crystal, system, method, remark, result
bare TiN(100), "reaction Y(MeCp)3 → C18H20Y* + H* (by C-H scission, on the surface's metal atoms; Y(MeCp)3 = tris(methylcyclopentadienyl)yttrium), 1.16 nm² cell, gas at 10 Pa", transition-state theory on r²SCAN+rVV10, this method missed its lab check on sticking probabilities, "Ea(from adsorbed state, 250 °C) in the Arrhenius rate law 0.90 eV; log10 of the attempt frequency for reaction from the adsorbed state in s⁻¹ at 250 °C 13.1; log10 k_fwd (k_fwd in s⁻¹, adsorbed reactant) at 250 °C 4.4; log10 of the backward rate constant (s⁻¹) at 250 °C 1.8; base-10 logarithm of the reactive sticking coefficient, 250 °C -3.5"
hydroxylated α-cristobalite SiO2(101) (4.9 single silanols/nm²), "(1-ethyl-1,4-cyclohexadiene)(ethylbenzene)ruthenium adsorbed, 1.63 nm² cell", HSE06-D3(BJ)//r²SCAN+rVV10, not checked against measurements, molecular adsorption energy (negative if bound) -1.07 eV
pristine Cu(111), "TiBr4 adsorbed on a full inhibitor layer of aniline (bound by aniline → C6H6N* + ½ H2; 5.4 per nm²), 1.48 nm² cell, gas at 10 Pa", transition-state theory on r²SCAN+rVV10, not checked against measurements; with estimated vibrations, "lg θeq for molecular adsorption at 400 °C, with no reactions considered -10.7"
amorphous HfO2 with 6.7 OH per nm², "reaction O-[C3H9Si]* + Hf(OiPr)4 → O-Hf(OiPr)3* + [C3H9Si]OiPr (Hf(OiPr)4 = tetraisopropoxohafnium) at a full inhibitor layer of (dimethylamino)trimethylsilane (bound by SiMe3(NMe2) + H* → SiC3H9* + C2H7N; 2.5 per nm²), 1.19 nm² cell", optB88-vdW//r²SCAN+rVV10, not checked against measurements; one patch of a glass that a learned potential made, ΔETS (vs. separated reactants) -0.22 eV; adsorbed-product state energy with respect to the isolated reactants -1.15 eV; net reaction energy with reactants and products at infinite separation -0.67 eV